DFT results

NiFePBr, atomically thin sheet, -0.8% uniaxial strain in its plane, at right angles to a shortest lattice vector by PBEsol (remark: doubtful) => E_vac − E_F 4.79 eV
CuBr2, atomically thin sheet by MS2 => E_vac − E_F 6.00 eV
TiSSe, atomically thin sheet, +3% uniaxial strain in its plane, at right angles to a shortest lattice vector by RPBE => E_vac − E_F 5.34 eV
TaSe2, atomically thin sheet, +2.4% biaxial strain in its plane by PBE+SOC => E_vac − E_F 5.45 eV
TiSe2, atomically thin sheet, on the lattice of TiS2 by r²SCAN => E_vac − E_F 5.33 eV
TaWSe4, sheet by r²SCAN => E_vac − E_F 5.43 eV
WVTe4, atomically thin sheet, on the lattice of WMoTe4 by BLYP => E_vac − E_F 4.54 eV
VSe2, atomically thin sheet, +0.5% biaxial strain in its plane by PBE (remark: not the ground state) => E_vac − E_F 5.01 eV
Ge, sheet by WC => E_vac − E_F 4.81 eV
NbWTe4, atomically thin sheet by PBEsol => E_vac − E_F 5.00 eV
TiOBr, atomically thin sheet by r²SCAN => E_vac − E_F 4.84 eV
MoReS4, atomically thin sheet, +6% biaxial strain in its plane by LDA => E_vac − E_F 4.83 eV
CuSnO2, atomically thin sheet, -0.75% biaxial strain in its plane by PBE => E_vac − E_F 4.97 eV
ZrMoSe2Te2, atomically thin sheet, on the lattice of ZrVSe2Te2 by HSEsol (remark: doubtful: this k-mesh is coarse for a metal) => E_vac − E_F 4.83 eV
WReO6, atomically thin sheet, +1.2% biaxial strain in its plane by PBE (remark: doubtful) => E_vac − E_F 5.73 eV
HfZrSn2Se8, sheet, +2.4% uniaxial strain along a shortest lattice vector, other dimensions held by optB88-vdW => E_vac − E_F 6.18 eV
SrZrTe6, atomically thin sheet, +1.5% biaxial strain in its plane by PBEsol (remark: doubtful) => E_vac − E_F 4.54 eV
IrAsI, sheet by LDA (remark: doubtful) => E_vac − E_F 4.53 eV
WNCl, atomically thin sheet by PBEsol (remark: doubtful) => E_vac − E_F 5.32 eV
Ni2SeTe, atomically thin sheet, +2.4% uniaxial strain along a shortest lattice vector, other dimensions held by PBE (remark: doubtful) => E_vac − E_F 4.90 eV
ZrSeTe, atomically thin sheet, -3% biaxial strain in its plane by PBE (remark: doubtful) => E_vac − E_F 4.82 eV
SnMoSe4, atomically thin sheet, on the lattice of SnMoS4 by r²SCAN => E_vac − E_F 5.27 eV
VMoTe4, sheet, on the lattice of WMoTe4 by PBE (remark: doubtful) => E_vac − E_F 4.85 eV
HfSnS2Se2, atomically thin sheet, +0.8% biaxial strain in its plane by PBEsol => E_vac − E_F 6.16 eV
NiCoSeTe, atomically thin sheet by PBE (remark: doubtful) => E_vac − E_F 4.37 eV
TiSnSe4, atomically thin sheet by r²SCAN => E_vac − E_F 5.83 eV
NbMoS3Se, atomically thin sheet by PBEsol (remark: doubtful) => E_vac − E_F 5.95 eV
GaSbSeTe2, atomically thin sheet by PBEsol (remark: doubtful) => E_vac − E_F 4.45 eV
MoSeTe, atomically thin sheet by PBEsol => E_vac − E_F 4.64 eV
HfZrSe10, atomically thin sheet by LDA => E_vac − E_F 5.18 eV
YCI, atomically thin sheet, +2.25% uniaxial strain along a shortest lattice vector, other dimensions held by PBEsol => E_vac − E_F 4.44 eV
TiBr3, atomically thin sheet, -1.5% biaxial strain in its plane by LDA => E_vac − E_F 4.98 eV